Simulation summary

[HSE06+SOC] CaBa2C6O6N6 (space group R-3), p-type carriers (remark: The holes are so heavy that they may hop rather than move in bands, which the calculation assumes): highest power factor over relaxation time (300 K) = 11 ×10¹⁰ W/(m K² s), highest power factor over relaxation time (600 K) = 12 ×10¹⁰ W/(m K² s), highest power factor over relaxation time (900 K) = 11 ×10¹⁰ W/(m K² s)